Simulation summary

r2SCAN run on monoclinic hafnium(IV) oxide, Al–Ti defect pair (AlHf–TiHf), charge -1 (remark: such values missed their lab check) finished: initial-state O 1s binding-energy shift from the perfect crystal (one atom 1.2 Å from the defect's centre, the lower in value of 2 sorts there) = -0.22 eV, initial-state O 1s binding-energy shift from the perfect crystal (one atom 1.2 Å from the defect's centre, the higher in value of 2 sorts there) = -0.08 eV, initial-state O 1s binding-energy shift from the perfect crystal (one atom 2.3 Å from the defect's centre) = 0.18 eV, initial-state O 1s binding-energy shift from the perfect crystal (one atom 2.5 Å from the defect's centre) = -0.42 eV, initial-state O 1s binding-energy shift from the perfect crystal (one atom 2.6 Å from the defect's centre) = -0.32 eV, initial-state O 1s binding-energy shift from the perfect crystal (one atom 2.7 Å from the defect's centre) = -0.31 eV
r2SCAN run on ordered Hf0.5Zr0.5O2 [Pc, #7], C–Sc defect pair (CO–ScHf), polar orthorhombic phase, Hf and Zr in alternate (001) planes, charge -1, on the O site with 2 Hf at 2.04 to 2.13 Å and 1 Zr at 2.17 Å (remark: such values missed their lab check) finished: initial-state O 1s binding-energy shift from the perfect crystal (one atom 3.5 Å from the defect's centre) = -0.28 eV, initial-state O 1s binding-energy shift from the perfect crystal (one atom 3.6 Å from the defect's centre) = -0.10 eV, initial-state O 1s binding-energy shift from the perfect crystal (one atom 3.8 Å from the defect's centre) = 0.14 eV, initial-state O 1s binding-energy shift from the perfect crystal (one atom 4.1 Å from the defect's centre) = -0.26 eV, initial-state O 1s binding-energy shift from the perfect crystal (one atom 5.1 Å from the defect's centre) = -0.40 eV